| formula | space group | case | method | near-Fermi-level density of states (DOS, window half-width ≈ 0.2 eV) [states/eV per atom] |
|---|---|---|---|---|
| (112̄0) BaCu₂Ni surface | R3̄m, no. 166 | 8.3 Å thick layer | vdW-DF3-opt1 | 0.596 |
| (101) InSe₄Y₈ surface | I4/m, no. 87 | 3.8 Å thick layer | r2SCAN | 0.979 |